Computed values

1. (0001) face of low quartz (α-SiO2), terminated by geminal silanols at 9.7 per nm², C atom (in CH2O; bonded to 2 H and O, and to O of the surface) of reacted HCHO (turned into CH3O2 (with OH from the slab, on Si)), coverage = 0.70/nm2: r²SCAN ΔSCF on r²SCAN+rVV10 geometries (remark: its lab check passed, but had no case like this; other products may be lower) carbon 1s ionisation energy referred to the adsorbate-free surface's vacuum level after calibration against a single measured line 293.85 eV
2. fluorine-passivated Si(100)-2×1 surface with a single F on every dimer atom, C atom (bonded to 3 H and Si; one of 3 alike) of intact adsorbed SiMe3(NMe2), coverage = 0.85/nm2: r²SCAN ΔSCF on r²SCAN+rVV10 geometries (remark: its lab check passed, but had no case like this) carbon 1s ionisation energy referred to the adsorbate-free surface's vacuum level after calibration against a single measured line 290.37 eV
3. bare W(110) slab, C atom (in C2H6Si; bonded to 3 H and Si, and to W of the surface) of the adsorbed product of the step SiMe3* → SiMe2* + Me* (earlier: SiMe3(NMe2) dissociates at its bond to NMe2), coverage = 0.88/nm2: RPBE ΔSCF on r²SCAN+rVV10 geometries (remark: its lab check passed, but had no case like this; the product may have lower forms) C 1s core-level binding energy (CLBE, Fermi-level reference, aligned to one measured peak) 283.99 eV
4. hydroxylated alpha-phase Al2O3 (0001) with 15.3 × 10¹⁴ bridging OH groups per cm², C atom (bonded to H and 2 C; one of 5 alike) of intact adsorbed MgCp2, coverage = 0.73/nm2: PBEsol ΔSCF on r²SCAN+rVV10 geometries (remark: its lab check passed, but had no case like this; partly dissociated, with a bond stretched by over 18%) carbon 1s ionisation energy referred to the adsorbate-free surface's vacuum level after calibration against a single measured line 287.34 eV